Calculated properties

Formula, System, Method, Remark, Interatomic distance between bonded O and Zr atoms [Å], Substrate–adsorbate bond distance d(O–Zr) [Å], "H-bond distance as acceptor, measured to the H on the donor O [Å]"
(-111)-oriented monoclinic ZrO2 after surface hydroxylation (4.5 × 10¹⁴ OH/cm² in bridging sites), "surface O atom (bonded to Zr, and to Zr of the adsorbate; accepting an H bond from O; 0.4 Å above the adsorbate-free surface's top heavy atom) beside the adsorbed product of the step O-Zr(NEtMe)3* + H2O → O-Zr(NEtMe)2(OH)* + HNEtMe (earlier: Zr(NEtMe)4 binds at O-H and loses NEtMe as HNEtMe), adsorbed at an areal density of 0.75/nm²", r2SCAN+rVV10, the product may have lower forms, 2.09, 1.91, 2.12